r2SCAN+rVV10 predicts that a freestanding (001)-oriented ZrO2 thin film 6 cation layers thick, cut from the ferroelectric orthorhombic Pca2_1 phase (polar axis c, with 1 × (O replaced by 2 F) on each face per 27 Å² cell, faces named by its polarization as cut) (remark: not checked against measurements; the film left that phase as it relaxed, and what it became depends on the search) has a mean bond length in cation plane 1 from the P+ surface of 2.097 angstrom, a mean bond length in cation plane 2 from the P+ surface of 2.139 angstrom, a mean bond length in cation plane 3 from the P+ surface of 2.141 angstrom, a mean bond length in cation plane 4 from the P+ surface of 2.141 angstrom, a mean bond length in cation plane 5 from the P+ surface of 2.139 angstrom and a mean bond length in cation plane 6 from the P+ surface of 2.097 angstrom.
rev-vdW-DF2 with HSE06 band edges gives a Cr_{i} center in zinc-blende InP [No. 216] (with the pure elements as reservoirs) (remark: a lower state may be missing; not checked against measurements) a formation energy with the Fermi level at midgap of 1.67 eV and a favored charge state for the Fermi level at the gap center of 1 e.
LDA on r2SCAN+rVV10 geometries gives the 180° domain wall on (010) in polar orthorhombic (Pca21) Hf0.5Zr0.5O2 (with the tetragonal pattern reversed and the polar layers in register, which is locally Pbca, cations ordered in planes that alternate along c, at -2% biaxial strain across the polar axis) (remark: not checked against measurements) a domain-wall energy of -65.4 mJ/m² and a rigid-wall hopping barrier for one step, O staying in its cation tetrahedron of 417.2 mJ/m².
DFT-r2SCAN predicts that a P_{Al} center in alpha-Al2O3 (net spin 0 μB at charge +2 and 1 μB at charge +1) (remark: one charge is never the lowest (negative U); from an extrapolated curve; such barriers missed their lab check, and real ones can be far lower) has a classical barrier to electron trapping by the defect in charge state +2, from configuration-coordinate curves of 0.01 eV, a Marcus electron-capture barrier, q = +2 of 0.01 eV and a Marcus hole-capture barrier, q = +1 of 0.20 eV.
B2GP-PLYP-D3(BJ)//ωB97X-D3(BJ) gives the gas-phase dissociative electron attachment e⁻ + ScH(vinyl)2 → Sc(vinyl)2⁻ (rearranged) + H (remark: not checked against measurements; spin-contaminated) a thermochemical threshold at 0 K of 2.72 eV.
r2SCAN+rVV10 predicts that tetrakis(dimethylamido)hafnium adsorbed on a full inhibitor layer of (diethylamino)trimethylsilane (bound by SiMe3(NEt2) → SiC7H18N* + ½ H2; 2.0 per nm²) on clean (110) facet of W (1.48 nm² cell) (remark: not checked against measurements) has a non-dissociative adsorption energy (negative if bound) of -0.84 eV.
ωB97M-V/SMD//B3LYP-D4 gives the second transition state for Si–O bond breaking in SiO2 etching by liquid water (cluster model Si(OH)3-OSi(OH)3) (no further explicit waters, etchant at 1 mol/L, associative path; at this point: Si-O breaks and H transfer) a Si(central)–O(leaving) Wiberg index of 0.22, a central Si atomic charge (IAO) of 1.92 e and an IAO charge on the leaving O of -1.09 e.
PBEsol on r2SCAN geometries predicts that Cu on N's site in TaN [P-6m2] (rich limits set by the pure elements or spontaneous vacancies, ignoring other compounds) (remark: not checked against measurements; may not be converged with the cell's size) has a heat of solution of bulk copper at the Ta-rich limit of 6.14 eV and a heat of solution of bulk copper at the N-rich limit of 8.81 eV.
DFT-PBEsol gives the Σ3 (112)[1-10] symmetric tilt grain boundary in diamond-cubic Si (remark: not checked against measurements; a lower structure may exist) a work of separation (W_sep) of 2.73 J/m^2.
harmonic transition-state theory on r2SCAN+rVV10//rev-vdW-DF2 gives the surface reaction Al(C2H5)3* + TiBr4* → Al(C2H5)3Br* + TiBr3* on the Al-terminated γ-TiAl(110) surface (remark: the same calculation in rev-vdW-DF2 missed its lab check on barriers; the energy of spin polarization is rev-vdW-DF2's; the saddle is only one stage's, and another may be higher; DFT didn't follow the whole path; the slab's lower magnetic state isn't used) a log10 of the backward rate constant in site⁻¹ s⁻¹ at 300 °C and unit coverages of 10.0.
HSE06 on r2SCAN geometries gives a recoil event initiated on the germanium sublattice of ordered Si0.5Ge0.5 [No. 216] (bonded to 4 Si, 144-atom cell at 0 K, kicked along [0.75 0.4 1], 54° from pointing at a bonded neighbour, on a line that passes 1.3 Å from the Ge atom 3.7 Å ahead, one trajectory after a recoil of 24.8 eV) (remark: not checked against measurements; may depend on the cell's size, as an interstitial ended nearer an image of its vacancy) a stored energy E_stored of the displacement damage after structural relaxation of 6.90 eV.
HSE06 ΔSCF on r2SCAN+rVV10 geometries gives a C atom (bonded to 3 H and C) of intact adsorbed BuNH2 on amorphous HfO2 with 6.7 OH per nm² (coverage 0.84 per nm²) (remark: not checked against measurements; one small patch, and a learned potential made the glass) a core-level C 1s binding-energy shift (relative to C bonded to 3 H and C in gaseous BuNH2) of -0.69 eV.
PBEsol ΔSCF on r2SCAN+rVV10 geometries predicts that an O atom (in O4Ru; bonded to Ru, and to C of the surface) of reacted RuO4 (turned into CH3O4Ru (with CH3 from the slab, on Si)) on amorphous SiO2 with 4.1 Si-CH3 per nm² (coverage 0.69 per nm²) (remark: its lab check passed, but had no case like this; one small patch, and a learned potential made the glass; other products may be lower; less sure, as electrons probably drifted into a level that the hole pulls down) has an O 1s BE (vs. E_vac of the adsorbate-free surface, one-point calibration to experiment) of 537.69 eV and an E_B(O 1s) − E_B(substrate O 1s) of 0.39 eV.
DFT-HSE06 gives wurtzite Al0.75Sc0.25N in which Si replaces 8.33% of the cations and C replaces 8.33% of the anions (stress-free, one quasi-random Al32Sc12Si4C4N44 cell, single domain) (remark: not checked against measurements) an elastic tensor component C11 of 337 GPa, an elastic tensor component C12 of 152 GPa, an elastic tensor component C13 of 128 GPa, an elastic tensor component C33 of 242 GPa and an elastic tensor component C44 of 112 GPa.
optB88-vdW//rev-vdW-DF2 predicts that Al(CH3)3F* → Al(CH3)2F* + CH3* on Mo(321) (remark: the same calculation in rev-vdW-DF2 missed its lab check; a bond is so stretched that an adsorbate may be little more than its pieces; the barrier may be far too high, as the path may not begin at the reactant's lowest pose; the path may not begin at the reactant's pose) has an activation energy (E_a) relative to the adsorbed reactant state of 0.32 eV.
r2SCAN-D4//ωB97X-D3(BJ) predicts that the gas-phase dissociative ionization e⁻ + Si(vinyl)F3 → SiF3⁺ + C2H3 + 2 e⁻ (remark: not checked against measurements) has a thermochemical threshold at 0 K of 13.54 eV.
LAK on r2SCAN geometries predicts that an O atom (bonded to 2 In and 1 Ga; 2.59 Å from the defect) at interstitial H (charge -1; as a hydroxyl; nearest metals Zn at 2.6 Å, In at 2.7 Å, In at 2.7 Å, In at 2.8 Å and Zn at 3.0 Å) in a-InGaZnO (In:Ga:Zn = 2:1:2) (remark: such values missed their lab check; a learned potential made the glass; metals trap two of the electrons, and in HSE06 such forms are almost never as stable as charge +1; includes a lasting rearrangement of the glass) has a ¹⁷O NMR quadrupolar coupling parameter C_Q of 4.83 MHz.
rev-vdW-DF2 predicts that cyclo[CH(CH2CH3)CH2CH2CH2CH2] adsorbed on Rh(111) has a change in zero-point vibrational energy (ZPVE) upon adsorption of -0.1 eV, a net charge of the adsorbed species by Bader analysis of 0.03 e, a ΔWF on adsorption, 1.01 nm² per adsorbate of -0.81 eV and an ω_max of the adsorbate (harmonic) of 3015 cm-1.
DFT-r2SCAN predicts that a P_{Ge} center in rutile GeO2 [No. 136] (charge +1) has an off-center displacement of P of 0.00 angstrom.
DFT-r2SCAN predicts that an In atom (bonded to 5 O at 2.01 to 2.51 Å) in reduced-density amorphous InGaZnO4 (ρ = 5.24 g cm⁻³) (defect-free, quenched sample 6) (remark: such values missed their lab check, which had only other elements; a learned potential made the glass) has an indium-115 quadrupolar coupling C_Q of 284 MHz and a η_Q of 0.32.
HSE06-D3(BJ)//r2SCAN+rVV10 gives the reaction Cd(hfac)* + F* → Cd vacancy + CdF(hfac)(g) at a top Cd atom (originally bonded to 7 F) on CdF2(111) (1.50 nm² cell) (remark: not checked against measurements) an energy change on desorption of the etch product of 3.82 eV.
LC-ωPBE-D3(BJ)/SMD//B3LYP-D4 predicts that the aqueous cleavage of the Si-C bond of SiF-CH2 at a corner of the cage Si4(CH2)6, whose other corners bear H (a cluster model of SiC) by F⁻ (3 further explicit waters, etchant at 1 mol/L, associative path) (remark: this method missed its lab check; the change with temperature is unreliable) has a decadic logarithm of the Eyring–Polanyi rate per bond in s⁻¹ at 80 °C with etchant at 1 mol dm⁻³ of -16.3.
DFT-HSE06 gives a v_{In} center in bixbyite In2O3 [No. 206] (on the In site with 6 O neighbours at a mean 2.18 Å, net spin 1 μB at charge -2 and 0 μB at charge -3, in a metastable form at charge -2) (remark: one charge is never the lowest (negative U); the carrier changes its orbital on the way; the host also self-traps holes; such barriers missed their lab check, and real ones can be far lower) a Marcus hole-capture barrier, q = -3 of 0.13 eV.
PBE0-D3(BJ) predicts that gaseous [InMe]2 has a r(In-C) between the central atom and the ligand of 2.208 angstrom, an IAO atomic charge at the In center of 0.35 e, an atoms-in-molecules (AIM) charge of the central In atom of 0.45 e and a M–M distance, where M is the central atom of 3.000 angstrom.
HISS + transition-state theory with a kT/h prefactor gives an O vacancy near the interface of Si4O5N2 on Si(001) (0.3 Å into the amorphous Si4O5N2 from interface 1, total charge +1, reaction: Si-H-Si → Si-Si + H on a nearby anion) (remark: one path at one site in one model; an end point may not be fully relaxed; more than one step, with one saddle converged; the products have a lower arrangement; not checked against measurements) a base-10 logarithm of the reverse rate constant (s⁻¹) including zero-point energy at 125 °C of 7.2 and a base-10 logarithm of the reverse rate constant (s⁻¹) including zero-point energy at 400 °C of 9.8.
HSE06 on r2SCAN+rVV10 geometries gives Sc-doped wurtzite GaN (41.7% of cations replaced), dopants in full columns along [0001] (stress-free, Ga28Sc20N48 cell, uniform polarization reversal through the layered hexagonal structure) a computed bandgap (at the transition state) of 2.76 eV.
transition-state theory on CCSD(T)//PBE0-D3(BJ) with Lindemann falloff predicts that the gas-phase reaction Rh(EtCp)(chd) → Rh(cyclo[CH2CHCHCHCHCH]) + cyclo[C(CH2CH3)CHCH2CHCH] (chd: 1,3-cyclohexadiene) (remark: the same calculation in ωB97M-V missed its lab check on main-group rates; the saddle lies below the separated products; a ground state's spin is unsure; a bond opens before this saddle, over an unknown barrier) has a log₁₀ k_ub (s⁻¹), upper bound at T = 300 °C and p(N2) = 100 Pa of -14.4.
HISS gives near-interface oxygen vacancy in a-HfO2/a-InGa3Zn2O8 (2.0 Å into the amorphous HfO2 from interface 1, at a site bonded to 3 Hf + 1 Zn) (remark: one site in one model; includes a wider rearrangement of the stack; a charge may be bound only by the small cell; a lower structure may be missing; the same calculation in HSE06 missed its lab check) a U_eff (q = +1) of -1.18 eV.
transition-state theory on r2SCAN+rVV10 predicts that MoO2Br2 adsorbed on TiN(111) ending in a complete oxygen layer at the would-be nitrogen sites, with every third O atom bonded to H (0.93 nm² cell) (remark: not checked against measurements; crowded by its periodic images; the adsorbed molecule is an ion) has an Arrhenius activation energy E_a,des for desorption of the intact molecule, T = 250 °C of 1.25 eV, a log10 of the pre-exponential factor for molecular desorption in s⁻¹ at 250 °C of 17.6, a base-10 logarithm of the rate constant for desorption of the intact molecule in s⁻¹ at 150 °C of 2.7, a base-10 logarithm of the rate constant for desorption of the intact molecule in s⁻¹ at 250 °C of 5.6, a base-10 logarithm of the rate constant for desorption of the intact molecule in s⁻¹ at 350 °C of 7.5 and a base-10 logarithm of the rate constant for desorption of the intact molecule in s⁻¹ at 450 °C of 8.8.
DFT (LDA) predicts that the polar Pca2₁ phase of ZrO2 with 3.12 cat.% Mg and compensating vacancies on 1.56% of O sites ((111) film at -2% biaxial strain, one quasi-random Zr31MgO63 cell, single domain, axis 1 the long one and 3 along the polarization as counted from fluorite) (remark: not checked against measurements) has an out-of-plane d33,f of a substrate-clamped film of -3.30 pm/V.
optB88-vdW//rev-vdW-DF2 predicts that CHNH adsorbed on θ-CuAl2(001) with Al termination (remark: the same calculation in rev-vdW-DF2 missed its lab check) has a reaction energy to form it from the gases CH4, NH3 and H2 of 0.71 eV.
r2SCAN+rVV10//rev-vdW-DF2 predicts that the reaction MoO2* → MoO* + O* on Si-terminated tetragonal MoSi2(112) precovered with 12.1 O per nm² (1.24 nm² cell) (remark: the same calculation in rev-vdW-DF2 missed its lab check on clean surfaces' barriers; the surface itself rearranges; the layer rearranges into a higher form than its reference, and a lower one may exist; the layer has a lower arrangement that the search missed; may include a further rebuilding of the surface) has an activation energy (E_a) relative to the adsorbed reactant state of 1.09 eV.